Calculated properties

According to PBEsol+D3(BJ)+U+SOC, SmCsS2 [R-3m, rhombohedral] has a net magnetic moment μ of 1.24 Bohr magnetons per atom.